Relaxed structures from a DFT study of Co at the coincidence interface of Cu(111) with Al-terminated wurtzite AlN(0001)

They can include metastable forms and reference structures, such as a clean host or a free molecule. Learned potentials proposed many of the starting structures, and made any amorphous part.

A slab (Al36CoCu90N36, net moment 1.9 μB), relaxed in r2SCAN with the first 31 atoms held:
163
Lattice="8.849 2.1896 0 -6.3207 6.5687 0 0 0 35.53" pbc="T T F"
Al -0.415 1.694 14.159
Al 2.531 2.423 14.184
Al 5.483 3.157 14.184
Al -2.521 3.886 14.184
Al 0.422 4.619 14.184
Al 3.371 5.346 14.184
Al -4.636 6.073 14.159
Al -1.685 6.801 14.184
Al 1.267 7.539 14.159
N 2.531 8.751 14.692
N -2.099 2.185 14.769
N 0.847 2.913 14.765
N 3.795 3.642 14.85
N 1.684 5.836 14.769
N 4.637 6.56 14.765
N -3.369 7.286 14.769
N -0.42 8.023 14.765
N -1.261 5.102 14.871
Cu 2.531 8.751 16.649
Cu 6.308 2.038 16.653
Cu -1.423 2.163 16.673
Cu 3.805 2.225 16.668
Cu 1.149 2.268 16.653
Cu -0.071 4.347 16.747
Cu 2.562 4.343 16.668
Cu -2.511 4.448 16.747
Cu 5.018 4.36 16.668
Cu 1.365 6.431 16.673
Cu -1.203 6.511 16.747
Cu 3.928 6.621 16.653
Cu -3.726 6.712 16.673
Al 0.844 2.911 6.504
Al 3.796 3.642 6.502
Al -1.262 5.102 6.501
Al 4.638 6.563 6.504
Al -0.417 8.021 6.504
Al 2.531 8.751 6.512
Al 6.746 4.372 6.876
Al 1.688 5.833 6.877
Al -3.369 7.29 6.876
N -0.398 1.691 7.237
N 2.526 2.446 7.229
N 5.466 3.141 7.23
N -2.531 3.906 7.23
N 0.409 4.601 7.229
N 3.394 5.339 7.229
N -4.647 6.059 7.236
N -1.662 6.799 7.229
N 1.261 7.555 7.236
Al -0.396 1.69 9.166
Al 2.526 2.448 9.156
Al 5.464 3.14 9.157
Al -2.532 3.908 9.156
Al 0.408 4.598 9.156
Al 3.396 5.338 9.156
Al -4.649 6.058 9.165
Al -1.66 6.799 9.156
Al 1.26 7.557 9.165
N 6.742 4.373 9.716
N 1.689 5.829 9.715
N -3.366 7.293 9.716
N 0.849 2.915 9.765
N 3.795 3.642 9.761
N -1.261 5.102 9.762
N 4.638 6.558 9.766
N -0.422 8.023 9.766
N 2.531 8.751 9.763
Al 0.849 2.914 11.678
Al 3.795 3.642 11.669
Al 6.743 4.375 11.658
Al -1.261 5.102 11.669
Al 1.686 5.829 11.658
Al 4.638 6.558 11.678
Al -3.365 7.291 11.658
Al -0.422 8.023 11.678
Al 2.531 8.751 11.676
N -0.423 1.702 12.237
N -4.625 6.076 12.237
N 1.264 7.528 12.237
N 2.539 2.424 12.262
N 5.478 3.163 12.262
N -2.521 3.887 12.264
N 0.421 4.618 12.264
N 3.369 5.339 12.262
N -1.684 6.801 12.264
Cu 5.039 1.443 18.731
Cu -0.021 1.451 18.686
Cu 2.499 1.489 18.714
Cu 3.795 3.641 18.737
Cu 6.307 3.593 18.712
Cu 1.269 3.662 18.731
Cu 2.579 5.838 18.713
Cu 5.076 5.817 18.73
Cu -5.043 5.85 18.685
Cu 1.278 7.999 18.685
Cu -1.273 3.617 18.765
Cu 0.028 5.832 18.766
Cu -2.54 5.852 18.766
Cu 1.26 0.715 20.782
Cu -2.531 2.893 20.805
Cu 0.005 2.901 20.799
Cu 2.527 2.909 20.802
Cu 5.054 2.902 20.802
Cu 7.586 2.9 20.78
Cu -3.797 5.092 20.799
Cu -1.263 5.094 20.81
Cu 1.276 5.098 20.805
Cu 3.797 5.095 20.802
Cu -2.536 7.292 20.806
Cu 0 7.29 20.799
Cu 2.531 7.287 20.781
Cu 2.524 8.739 22.848
Cu -1.267 2.168 22.856
Cu 1.262 2.169 22.858
Cu 3.787 2.172 22.868
Cu 6.317 2.173 22.859
Cu -2.534 4.358 22.862
Cu -0.002 4.359 22.863
Cu 2.526 4.36 22.866
Cu 5.051 4.359 22.867
Cu -3.799 6.551 22.857
Cu -1.269 6.551 22.864
Cu 1.261 6.552 22.858
Cu 3.786 6.55 22.858
Cu -0.008 1.441 24.922
Cu 2.519 1.443 24.928
Cu 5.05 1.443 24.925
Cu -1.271 3.631 24.925
Cu 1.257 3.63 24.928
Cu 3.786 3.632 24.931
Cu 6.316 3.634 24.928
Cu -5.066 5.822 24.92
Cu -2.538 5.823 24.923
Cu -0.007 5.82 24.926
Cu 2.52 5.822 24.924
Cu 5.048 5.823 24.925
Cu 1.256 8.011 24.92
Cu 1.255 0.704 26.984
Cu -2.542 2.896 26.984
Co -0.011 2.895 27
Cu 2.52 2.896 26.987
Cu 5.047 2.895 26.985
Cu 7.574 2.893 26.984
Cu -3.806 5.087 26.98
Cu -1.278 5.088 26.983
Cu 1.253 5.088 26.984
Cu 3.782 5.087 26.982
Cu -2.539 7.276 26.983
Cu -0.011 7.276 26.982
Cu 2.517 7.274 26.98
Cu -1.278 2.162 29.031
Cu 1.257 2.162 29.032
Cu 3.785 2.164 29.03
Cu 6.309 2.163 29.029
Cu -2.541 4.355 29.022
Cu -0.012 4.359 29.03
Cu 2.518 4.356 29.024
Cu 5.044 4.354 29.027
Cu -3.801 6.543 29.026
Cu -1.276 6.547 29.027
Cu 1.253 6.546 29.026
Cu 3.781 6.545 29.023
Cu 2.518 8.731 29.023

A slab (Al36CoCu90N36, net moment 1.9 μB), relaxed in r2SCAN with the first 31 atoms held:
163
Lattice="8.849 2.1896 0 -6.3207 6.5687 0 0 0 35.53" pbc="T T F"
Al -0.415 1.694 14.159
Al 2.531 2.423 14.184
Al 5.483 3.157 14.184
Al -2.521 3.886 14.184
Al 0.422 4.619 14.184
Al 3.371 5.346 14.184
Al -4.636 6.073 14.159
Al -1.685 6.801 14.184
Al 1.267 7.539 14.159
N 2.531 8.751 14.692
N -2.099 2.185 14.769
N 0.847 2.913 14.765
N 3.795 3.642 14.85
N 1.684 5.836 14.769
N 4.637 6.56 14.765
N -3.369 7.286 14.769
N -0.42 8.023 14.765
N -1.261 5.102 14.871
Cu 2.531 8.751 16.649
Cu 6.308 2.038 16.653
Cu -1.423 2.163 16.673
Cu 3.805 2.225 16.668
Cu 1.149 2.268 16.653
Cu -0.071 4.347 16.747
Cu 2.562 4.343 16.668
Cu -2.511 4.448 16.747
Cu 5.018 4.36 16.668
Cu 1.365 6.431 16.673
Cu -1.203 6.511 16.747
Cu 3.928 6.621 16.653
Cu -3.726 6.712 16.673
Al 0.844 2.911 6.504
Al 3.795 3.642 6.502
Al -1.262 5.102 6.501
Al 4.638 6.563 6.504
Al -0.417 8.021 6.504
Al 2.531 8.751 6.512
Al 6.746 4.372 6.877
Al 1.688 5.833 6.877
Al -3.369 7.29 6.876
N -0.398 1.691 7.237
N 2.526 2.446 7.23
N 5.466 3.141 7.23
N -2.531 3.906 7.23
N 0.409 4.601 7.229
N 3.394 5.339 7.229
N -4.647 6.059 7.237
N -1.662 6.799 7.23
N 1.261 7.555 7.236
Al -0.396 1.69 9.166
Al 2.526 2.448 9.157
Al 5.464 3.14 9.157
Al -2.532 3.908 9.156
Al 0.408 4.598 9.156
Al 3.396 5.338 9.156
Al -4.649 6.058 9.165
Al -1.66 6.799 9.156
Al 1.26 7.557 9.165
N 6.742 4.373 9.716
N 1.689 5.829 9.715
N -3.366 7.293 9.716
N 0.849 2.915 9.766
N 3.795 3.642 9.761
N -1.261 5.102 9.762
N 4.638 6.558 9.766
N -0.422 8.023 9.766
N 2.531 8.751 9.763
Al 0.849 2.914 11.678
Al 3.795 3.642 11.669
Al 6.743 4.375 11.658
Al -1.261 5.102 11.669
Al 1.686 5.829 11.658
Al 4.638 6.558 11.678
Al -3.365 7.291 11.658
Al -0.422 8.023 11.678
Al 2.531 8.751 11.676
N -0.423 1.702 12.238
N -4.625 6.076 12.237
N 1.264 7.528 12.237
N 2.539 2.424 12.262
N 5.478 3.163 12.262
N -2.521 3.887 12.264
N 0.421 4.618 12.264
N 3.369 5.339 12.262
N -1.684 6.801 12.264
Cu 5.04 1.444 18.731
Cu -0.021 1.452 18.685
Cu 2.5 1.49 18.714
Cu 3.796 3.642 18.737
Cu 6.308 3.594 18.713
Cu 1.27 3.662 18.731
Cu 2.58 5.839 18.712
Cu 5.077 5.818 18.73
Cu -5.042 5.851 18.686
Cu 1.279 8 18.685
Cu -1.273 3.618 18.766
Cu 0.029 5.833 18.766
Cu -2.539 5.853 18.766
Cu 1.261 0.717 20.781
Cu -2.53 2.894 20.806
Cu 0.006 2.902 20.798
Cu 2.529 2.91 20.803
Cu 5.055 2.904 20.802
Cu 7.587 2.901 20.782
Cu -3.795 5.093 20.799
Cu -1.262 5.096 20.81
Cu 1.277 5.1 20.806
Cu 3.798 5.096 20.802
Cu -2.535 7.294 20.807
Cu 0.002 7.291 20.798
Cu 2.533 7.288 20.779
Cu 2.525 8.739 22.847
Cu -1.265 2.17 22.857
Cu 1.264 2.171 22.857
Cu 3.79 2.173 22.869
Cu 6.318 2.175 22.86
Cu -2.531 4.361 22.863
Cu 0.001 4.361 22.862
Cu 2.529 4.362 22.868
Cu 5.052 4.361 22.867
Cu -3.799 6.553 22.856
Cu -1.267 6.553 22.863
Cu 1.263 6.554 22.857
Cu 3.789 6.552 22.857
Cu -0.005 1.438 24.917
Cu 2.522 1.446 24.928
Cu 5.053 1.444 24.93
Cu -1.268 3.634 24.924
Cu 1.26 3.632 24.924
Cu 3.788 3.634 24.936
Cu 6.316 3.635 24.927
Cu -5.064 5.824 24.921
Cu -2.539 5.827 24.921
Cu -0.006 5.824 24.922
Cu 2.523 5.824 24.926
Cu 5.051 5.825 24.927
Cu 1.259 8.012 24.922
Cu 1.258 0.708 26.983
Cu -2.534 2.901 26.981
Cu -0.007 2.888 26.974
Cu 2.52 2.903 26.99
Cu 5.053 2.898 26.988
Cu 7.578 2.895 26.981
Cu -3.804 5.09 26.981
Cu -1.282 5.095 26.975
Cu 1.253 5.086 26.979
Cu 3.786 5.091 26.987
Cu -2.537 7.282 26.985
Cu -0.005 7.275 26.988
Cu 2.521 7.279 26.984
Cu -1.279 2.162 29.025
Cu 1.258 2.176 29.031
Cu 3.784 2.171 29.027
Cu 6.312 2.161 29.027
Cu -2.545 4.349 29.028
Co -0.008 4.359 28.99
Cu 2.533 4.37 29.034
Cu 5.051 4.356 29.026
Cu -3.795 6.546 29.026
Cu -1.272 6.542 29.032
Cu 1.268 6.557 29.033
Cu 3.786 6.554 29.027
Cu 2.526 8.749 29.026

A slab (Al36CoCu91N36, net moment 1 μB), relaxed in r2SCAN with the first 31 atoms held:
164
Lattice="8.849 2.1896 0 -6.3207 6.5687 0 0 0 35.53" pbc="T T F"
Al -0.415 1.694 14.159
Al 2.531 2.423 14.184
Al 5.483 3.157 14.184
Al -2.521 3.886 14.184
Al 0.422 4.619 14.184
Al 3.371 5.346 14.184
Al -4.636 6.073 14.159
Al -1.685 6.801 14.184
Al 1.267 7.539 14.159
N 2.531 8.751 14.692
N -2.099 2.185 14.769
N 0.847 2.913 14.765
N 3.795 3.642 14.85
N 1.684 5.836 14.769
N 4.637 6.56 14.765
N -3.369 7.286 14.769
N -0.42 8.023 14.765
N -1.261 5.102 14.871
Cu 2.531 8.751 16.649
Cu 6.308 2.038 16.653
Cu -1.423 2.163 16.673
Cu 3.805 2.225 16.668
Cu 1.149 2.268 16.653
Cu -0.071 4.347 16.747
Cu 2.562 4.343 16.668
Cu -2.511 4.448 16.747
Cu 5.018 4.36 16.668
Cu 1.365 6.431 16.673
Cu -1.203 6.511 16.747
Cu 3.928 6.621 16.653
Cu -3.726 6.712 16.673
Co -0.541 1.709 4.689
Al 5.937 1.519 6.527
Al 3.828 3.65 6.539
Al -4.185 4.355 6.542
Al -1.274 5.017 6.51
Al -0.021 0.117 6.553
Al -2.021 2.185 6.622
Al 0.73 2.82 6.556
Al -3.38 7.29 6.838
Al 1.694 5.83 6.978
N -1.645 6.793 7.122
N 2.506 2.456 7.163
N 5.491 3.179 7.233
N 0.419 4.581 7.198
N 3.401 5.337 7.236
N -4.664 6.058 7.192
N 1.283 7.566 7.2
N -2.537 3.878 7.262
N -0.424 1.69 7.466
Al 2.517 2.453 9.126
Al 5.488 3.168 9.139
Al 0.401 4.581 9.149
Al -4.657 6.059 9.142
Al -1.653 6.797 9.108
Al -2.529 3.878 9.153
Al 3.41 5.336 9.168
Al 1.267 7.578 9.156
Al -0.423 1.698 9.281
N 3.796 3.633 9.747
N -1.263 5.105 9.74
N 1.683 5.831 9.675
N -3.361 7.293 9.668
N -0.424 8.026 9.735
N 0.865 2.925 9.797
N -4.208 4.376 9.762
N 6.72 4.38 9.806
N 2.539 8.735 9.798
Al 1.683 5.83 11.645
Al -3.362 7.292 11.638
Al 0.857 2.92 11.694
Al 3.797 3.637 11.659
Al -4.208 4.373 11.673
Al 6.732 4.379 11.695
Al -1.263 5.105 11.658
Al -0.424 8.024 11.662
Al 2.535 8.743 11.694
N -0.419 1.702 12.245
N -4.617 6.078 12.241
N 1.258 7.524 12.236
N 2.545 2.42 12.263
N 5.471 3.155 12.274
N -2.522 3.899 12.276
N 0.419 4.625 12.263
N 3.367 5.339 12.25
N -1.684 6.803 12.253
Cu 5.04 1.443 18.732
Cu -0.02 1.451 18.685
Cu 2.5 1.49 18.714
Cu 3.795 3.641 18.737
Cu 6.307 3.594 18.712
Cu 1.27 3.663 18.731
Cu 2.58 5.84 18.713
Cu 5.077 5.818 18.73
Cu -5.042 5.851 18.686
Cu 1.279 8 18.686
Cu -1.273 3.618 18.765
Cu 0.028 5.833 18.766
Cu -2.539 5.852 18.766
Cu 1.261 0.717 20.782
Cu -2.53 2.894 20.805
Cu 0.006 2.902 20.799
Cu 2.528 2.91 20.802
Cu 5.055 2.904 20.802
Cu 7.587 2.901 20.781
Cu -3.796 5.093 20.799
Cu -1.262 5.095 20.81
Cu 1.277 5.099 20.806
Cu 3.797 5.096 20.802
Cu -2.535 7.293 20.806
Cu 0.002 7.291 20.798
Cu 2.533 7.289 20.781
Cu 2.525 8.741 22.849
Cu -1.266 2.17 22.857
Cu 1.263 2.17 22.858
Cu 3.789 2.173 22.867
Cu 6.318 2.174 22.858
Cu -2.532 4.36 22.863
Cu 0 4.361 22.863
Cu 2.528 4.361 22.867
Cu 5.052 4.361 22.867
Cu -3.798 6.551 22.857
Cu -1.268 6.553 22.863
Cu 1.263 6.553 22.858
Cu 3.787 6.552 22.858
Cu -0.006 1.444 24.921
Cu 2.522 1.443 24.926
Cu 5.052 1.445 24.926
Cu -1.27 3.633 24.924
Cu 1.258 3.632 24.926
Cu 3.787 3.634 24.932
Cu 6.315 3.635 24.926
Cu -5.064 5.824 24.921
Cu -2.536 5.824 24.924
Cu -0.006 5.824 24.924
Cu 2.522 5.824 24.926
Cu 5.049 5.824 24.927
Cu 1.259 8.014 24.921
Cu 1.254 0.708 26.982
Cu -2.538 2.898 26.982
Cu -0.009 2.898 26.982
Cu 2.519 2.897 26.985
Cu 5.048 2.898 26.985
Cu 7.576 2.898 26.982
Cu -3.803 5.088 26.982
Cu -1.274 5.088 26.98
Cu 1.254 5.088 26.982
Cu 3.782 5.088 26.985
Cu -2.538 7.277 26.982
Cu -0.009 7.278 26.981
Cu 2.518 7.277 26.982
Cu -1.273 2.167 29.023
Cu 1.255 2.166 29.025
Cu 3.784 2.167 29.025
Cu 6.313 2.167 29.024
Cu -2.538 4.357 29.023
Cu -0.01 4.356 29.023
Cu 2.519 4.356 29.025
Cu 5.048 4.357 29.025
Cu -3.801 6.546 29.024
Cu -1.273 6.546 29.023
Cu 1.255 6.546 29.023
Cu 3.783 6.546 29.025
Cu 2.52 8.735 29.024

A slab (Al36CoCu91N36, net moment 1 μB), relaxed in r2SCAN with the first 31 atoms held:
164
Lattice="8.849 2.1896 0 -6.3207 6.5687 0 0 0 35.53" pbc="T T F"
Al -0.415 1.694 14.159
Al 2.531 2.423 14.184
Al 5.483 3.157 14.184
Al -2.521 3.886 14.184
Al 0.422 4.619 14.184
Al 3.371 5.346 14.184
Al -4.636 6.073 14.159
Al -1.685 6.801 14.184
Al 1.267 7.539 14.159
N 2.531 8.751 14.692
N -2.099 2.185 14.769
N 0.847 2.913 14.765
N 3.795 3.642 14.85
N 1.684 5.836 14.769
N 4.637 6.56 14.765
N -3.369 7.286 14.769
N -0.42 8.023 14.765
N -1.261 5.102 14.871
Cu 2.531 8.751 16.649
Cu 6.308 2.038 16.653
Cu -1.423 2.163 16.673
Cu 3.805 2.225 16.668
Cu 1.149 2.268 16.653
Cu -0.071 4.347 16.747
Cu 2.562 4.343 16.668
Cu -2.511 4.448 16.747
Cu 5.018 4.36 16.668
Cu 1.365 6.431 16.673
Cu -1.203 6.511 16.747
Cu 3.928 6.621 16.653
Cu -3.726 6.712 16.673
Co 0.081 6.212 4.653
Al 3.75 3.661 6.505
Al -1.164 5.174 6.508
Al 4.598 6.566 6.513
Al -0.36 7.901 6.528
Al 0.876 2.981 6.584
Al 1.624 5.837 6.59
Al 2.518 8.687 6.56
Al -2.099 2.183 6.896
Al -3.37 7.288 7.022
N 5.468 3.103 7.108
N -2.511 3.935 7.125
N -0.373 1.688 7.159
N 3.356 5.35 7.205
N 2.529 2.445 7.26
N 0.422 4.597 7.336
N -4.65 6.056 7.261
N -1.676 6.809 7.301
N 1.284 7.539 7.326
Al -0.381 1.687 9.138
Al 5.458 3.12 9.102
Al -2.527 3.928 9.103
Al 3.364 5.347 9.118
Al 2.522 2.46 9.187
Al 0.426 4.615 9.192
Al -4.66 6.048 9.192
Al -1.652 6.797 9.197
Al 1.269 7.53 9.193
N 6.74 4.373 9.632
N 3.807 3.651 9.738
N 4.642 6.544 9.744
N -3.372 7.293 9.717
N -0.001 0 9.773
N 5.901 1.463 9.776
N 0.843 2.908 9.78
N -1.267 5.095 9.778
N 1.698 5.825 9.783
Al 6.741 4.376 11.628
Al 5.9 1.459 11.683
Al 0.845 2.912 11.685
Al 3.801 3.648 11.656
Al -1.264 5.097 11.676
Al 1.691 5.827 11.682
Al 4.639 6.55 11.665
Al -3.367 7.291 11.664
Al 2.528 8.754 11.681
N -0.432 1.704 12.234
N -4.625 6.07 12.233
N 1.263 7.532 12.248
N 2.542 2.428 12.257
N 5.481 3.169 12.255
N -2.523 3.879 12.257
N 0.418 4.615 12.274
N 3.376 5.336 12.271
N -1.684 6.801 12.264
Cu 5.04 1.444 18.731
Cu -0.02 1.451 18.686
Cu 2.499 1.49 18.714
Cu 3.795 3.642 18.737
Cu 6.307 3.594 18.713
Cu 1.27 3.663 18.731
Cu 2.58 5.84 18.713
Cu 5.077 5.818 18.73
Cu -5.042 5.851 18.686
Cu 1.279 8 18.685
Cu -1.273 3.618 18.765
Cu 0.028 5.833 18.766
Cu -2.54 5.852 18.766
Cu 1.261 0.717 20.782
Cu -2.53 2.894 20.805
Cu 0.006 2.902 20.799
Cu 2.528 2.91 20.802
Cu 5.055 2.904 20.802
Cu 7.587 2.901 20.781
Cu -3.796 5.093 20.799
Cu -1.263 5.095 20.81
Cu 1.277 5.099 20.806
Cu 3.797 5.096 20.802
Cu -2.536 7.293 20.806
Cu 0.001 7.291 20.798
Cu 2.532 7.289 20.781
Cu 2.525 8.742 22.849
Cu -1.266 2.17 22.857
Cu 1.263 2.17 22.858
Cu 3.789 2.174 22.867
Cu 6.318 2.174 22.858
Cu -2.533 4.36 22.863
Cu 0 4.361 22.863
Cu 2.527 4.361 22.867
Cu 5.052 4.361 22.867
Cu -3.798 6.551 22.857
Cu -1.268 6.553 22.863
Cu 1.262 6.554 22.857
Cu 3.787 6.552 22.858
Cu -0.007 1.444 24.921
Cu 2.521 1.444 24.926
Cu 5.051 1.445 24.926
Cu -1.271 3.633 24.924
Cu 1.258 3.632 24.926
Cu 3.786 3.634 24.932
Cu 6.315 3.635 24.926
Cu -5.065 5.824 24.921
Cu -2.536 5.824 24.924
Cu -0.006 5.824 24.924
Cu 2.521 5.824 24.926
Cu 5.049 5.824 24.927
Cu 1.258 8.014 24.921
Cu 1.254 0.708 26.982
Cu -2.538 2.898 26.982
Cu -0.01 2.898 26.982
Cu 2.518 2.897 26.985
Cu 5.048 2.898 26.984
Cu 7.576 2.898 26.982
Cu -3.804 5.088 26.982
Cu -1.274 5.088 26.98
Cu 1.254 5.088 26.982
Cu 3.782 5.088 26.984
Cu -2.538 7.278 26.982
Cu -0.009 7.278 26.981
Cu 2.518 7.277 26.981
Cu -1.273 2.167 29.023
Cu 1.255 2.166 29.025
Cu 3.783 2.167 29.025
Cu 6.312 2.167 29.024
Cu -2.538 4.357 29.023
Cu -0.01 4.356 29.023
Cu 2.518 4.356 29.025
Cu 5.048 4.357 29.025
Cu -3.802 6.546 29.024
Cu -1.273 6.546 29.023
Cu 1.254 6.546 29.023
Cu 3.782 6.547 29.025
Cu 2.519 8.735 29.024
